DFT results

According to r2SCAN+rVV10, Bi-site Cr in alpha-Bi2Se3 has a Bader charge of the Cr atom (defect charge 0) of 1.27 e.
At the HSE06-D3(BJ)//r2SCAN+rVV10 with a ωB97M-V cluster correction level, the etch step (*CH2)SiF3 + HF(g) + NH3(g) → *CH3 + NH3(g) + SiF4(g) (HF breaking the last Si-C back bond, with NH3 as the proton's relay) on α-cristobalite SiO2(101) surface with 4.9 single silanols/nm² (1.63 nm² cell) (remark: r2SCAN+rVV10 missed its lab check on barriers; a barrierless path may exist; a higher saddle may lie on the way; a proton is already shared or passed in the adsorbed state; the saddle covers only a later part of the step) shows an activation barrier (from the adsorbed state) of 1.57 eV.
According to HSE, H on P's site in zinc-blende BP (F-43m) (charge -1, 1 unpaired electron, H relaxed off the site) (remark: from a small supercell, whose images affect the defect strongly) has an on-site force constant of H (softest direction) of 2.4 eV/Å², an on-site force constant of H (intermediate direction) of 2.8 eV/Å² and an on-site force constant of H (stiffest direction) of 22.5 eV/Å².
According to r2SCAN+rVV10//rev-vdW-DF2, the reaction 5 Ti(CH3)Cl3(g) + 3 SiCl4(g) + 16 H2(g) -> Ti5Si3(s) + 5 CH4(g) + 27 HCl(g), per formula unit of Ti5Si3 (remark: this method missed its lab check, putting depositions too far uphill) has an electronic reaction energy of 18.56 eV, a reaction free energy with each gas at 1 bar (200 °C) of 13.95 eV, a reaction free energy with each gas at 1 bar (300 °C) of 12.88 eV and a reaction free energy with each gas at 1 bar (400 °C) of 11.83 eV.
At the TASK level, interstitial H near the interface of amorphous HfO2 on monolayer WSe2 (5.6 Å into the amorphous HfO2 from interface 2, bonded to 1 O at charge +1, bonded to 3 Hf at charge -1) (remark: one site in one model; the same calculation in HSE06 missed its lab check) shows a transition level above valence band of monolayer WSe2 (+1/-1) of 1.49 eV.
At the PBEsol on r2SCAN geometries level, vacancy-assisted Fe migration in NbSi2 (P6_222) (on Nb's site, paired with a vacancy of Nb) (remark: not checked against measurements) shows a solute-vacancy binding energy (positive if they attract) of 0.31 eV.
At the HSE level, a defect pair of Hf-site La and Hf-site Si in monoclinic HfO2 (P2_1/c) (charge 0, spin 1/2, about C1 symmetry, nucleus: Hf with 7 O at 2.01 to 2.33 Å, 2.11 Å from the atom with the most spin) (remark: a lower, rearranged state exists) shows a net spin on the atom (in its Voronoi cell) of -0.003 electrons and a net d spin on the atom (in its PAW sphere) of -0.003 electrons.
According to r²SCAN, an O atom (bonded to 1 In and 2 Ga; 3.00 Å from the defect) at interstitial H (charge -1; as H on metal; nearest metals Ga at 1.7 Å, In at 2.1 Å, Ga at 2.5 Å, Ga at 3.1 Å and Ga at 3.4 Å) in amorphous In-Ga oxide (In:Ga = 1:2) (remark: not checked against measurements; a learned potential made the glass; usually not the lowest form at this charge; without the cell's charged background, about 0.2 eV higher per unit of positive charge; with the core hole its sign may differ) has an initial-state O 1s binding-energy shift (relative to its element's mean in the defect-free film) of -0.36 eV and an initial-state O 1s binding-energy shift (relative to the same atom without the defect) of -0.13 eV.